With HSE06+D3, we obtain for C14H12Cl6Si2 (space group P-1) (+0.5% biaxial strain in the (001) plane) (remark: doubtful) a CBM effective mass of 2.39 mₑ.

Calculations on monoclinic C2Cl3N (space group #14) (at 1.5 GPa) with r²SCAN+D3(BJ)+SOC yield a CBM effective mass of 1.23 mₑ.

With PBEsol, we obtain for tetragonal NiCuAl2 (space group #123) an average volume per atom of 12.3 Å³/atom.

Calculations on tetragonal Ca2B2SiO7 (space group #113) (+2% uniaxial strain along [100], other dimensions held) with HSE06 yield a calculated energy gap of 7.50 eV.

With HSE06, we obtain for Cs2CuAuCl6 (space group I4/mmm) a calculated lowest direct bandgap of 1.476 eV and a hole eff. mass (directional harmonic avg.) of 0.587 mₑ.

Calculations on hexagonal gadolinia (space group #164) with r2SCAN yield a maximum site-projected spin moment of 6.750 μ_B.

With SevenNet-l3i5 (machine-learned potential), we obtain for tetragonal Ba2Cu2BiSbF2 (space group #99) an E_form of -1.65 eV/atom.

With PBEsol, we obtain for hexagonal Na3Ca3Sb2Bi (space group #189) a bulk elastic modulus of 33 GPa.